* orthorhombic Ta2NbWS8 [Pmm2, no. 25], neutral W antisite on the Ta site (site 2 of 2), 24-atom supercell: optB88-vdW DOS within ~0.4 eV of E_F 0.526 states/eV per atom
* tetragonal MgCr5Se8 [I-4m2, no. 119]: HSE06 maximum local spin moment 3.589 Bohr magnetons
* orthorhombic Ni2InTe(0 1 0) surface [Pbcm, no. 57], thickness t = 10.2 Å: r2SCAN avg. NN distance r_NN 2.543 Å, slab thickness between the outermost nuclei 9.287 Å, separation of the closest pair of atoms 2.471 Å
* HfNi2Cu [I4/mmm]: r2SCAN DOS within ~0.2 eV of E_F 0.378 states/eV per atom, average Fermi velocity 4.881 10⁵ m/s
* cubic Cs2MnZnF6 [Fm-3m, no. 225], In dopant on a Zn site, site fraction 1/4: r2SCAN lattice parameter a 8.642 Å, mean dopant-site bond length (CN = 6) 2.306 Å, volumetric strain based on volume per atom 3.795 %
* monoclinic ordered Rb2KAs0.5P0.5 [C2/m, no. 12]: PBEsol cell volume per atom 38.5 Å^3/atom
* BaY2O2 [I4/mmm], (101) surface, 7.7 Å film: r2SCAN+rVV10 work function 2.58 eV
* monoclinic ordered W0.5Mo0.5S2 [Pc, no. 7], 2D slab, 2-layer: rev-vdW-DF2 energy of cleavage 0.38 J m-2
* triclinic Sn5TeSe5 [P-1, no. 2]: HSE06 DOS within ~0.4 eV of E_F 0.330 states/eV per atom
* rhombohedral Ti4C3O [R-3m, no. 166]: r2SCAN lattice parameter a 3.067 Å, cell parameter along the c axis 29.92 Å, mass density 4.978 g/cm3, avg. NN distance r_NN 2.115 Å, separation of the closest pair of atoms 2.065 Å
* trigonal TaWCo4(10-10) surface [P-3m1, no. 164], thickness t = 12.1 Å: EV93 work function 3.78 eV
* orthorhombic Bi2SnO5 [Cmc2_1, no. 36]: r2SCAN mass density 8.061 g/cm3, avg. NN distance r_NN 2.056 Å, lattice parameter a 16.61 Å, b 5.577 Å, cell parameter along the c axis 5.484 Å, Sn–neighbour distance averaged over the 4 closest atoms 1.965 Å